DFT results

crystal	space group	functional	result
Sr8AlRh3O16	I-42m	DFT (r2SCAN)	Al–O nearest-neighbor distance 1.90 Å; Rh–O nearest-neighbor distance 1.95 Å; Sr–O nearest-neighbor distance 2.45 Å
Ba3SrGa	P42/mnm	DFT (r2SCAN)	first-neighbor distance r(Ga–Ga) 2.60 Å; Ba–Ga nearest-neighbor distance 3.48 Å; Sr–Ga nearest-neighbor distance 3.55 Å
NbNi7As2	I4/mmm	DFT (r2SCAN)	Ni–As nearest-neighbor distance 2.34 Å; Nb–Ni nearest-neighbor distance 2.57 Å; first-neighbor distance r(Ni–Ni) 2.57 Å
ordered Hf0.5Ti0.5Sb0.5P0.5	P-6m2	DFT (r2SCAN)	Ti–P nearest-neighbor distance 2.47 Å; Hf–P nearest-neighbor distance 2.56 Å; Ti–Sb nearest-neighbor distance 2.83 Å; Hf–Sb nearest-neighbor distance 2.91 Å
C11H8AgN3O3S	P-1	r2SCAN+rVV10	C–H nearest-neighbor distance 1.08 Å; C–O nearest-neighbor distance 1.23 Å; C–N nearest-neighbor distance 1.33 Å; first-neighbor distance r(C–C) 1.37 Å; O–S nearest-neighbor distance 1.45 Å; Ag–N nearest-neighbor distance 2.22 Å
RbNp2Cl6	P-1	r2SCAN+rVV10	Np–Cl nearest-neighbor distance 2.83 Å; Rb–Cl nearest-neighbor distance 3.30 Å
AgAu2	I4/mmm	DFT (r2SCAN)	first-neighbor distance r(Ag–Ag) 2.89 Å; first-neighbor distance r(Au–Au) 2.89 Å
titanite-type CaSi2O5	-	DFT (r2SCAN)	Si–O nearest-neighbor distance 1.63 Å; Ca–O nearest-neighbor distance 2.26 Å
K3AgS2	R-3c	r2SCAN+rVV10	Ag–S nearest-neighbor distance 2.34 Å; K–S nearest-neighbor distance 3.18 Å
Zr6Pb2O	P4/mnc	DFT (r2SCAN)	Zr–O nearest-neighbor distance 2.25 Å; Zr–Pb nearest-neighbor distance 3.08 Å
LaMnInSe3	P21/m	r2SCAN+rVV10	Mn–Se nearest-neighbor distance 2.49 Å; La–Se nearest-neighbor distance 3.01 Å; In–Se nearest-neighbor distance 3.05 Å
Nb3SeBr4Cl3	P3m1	r2SCAN+rVV10	Nb–Cl nearest-neighbor distance 2.42 Å; Nb–Se nearest-neighbor distance 2.51 Å; Nb–Br nearest-neighbor distance 2.68 Å